First-principles data

compound  system  functional  remark  axial hyperfine parameter b of ⁹¹Zr (defined by A∥ = a + 2b) [MHz]
monoclinic ZrO₂  Al–Ta defect pair (AlZr–TaZr), charge -1, spin 1/2, about C1 symmetry, nucleus: Zr with 7 O at 2.06 to 2.34 Å, 3.24 Å from the atom with the most spin  HSE06  hardly checked against measurements for such a metal; the isotropic part lacks core polarization  2.08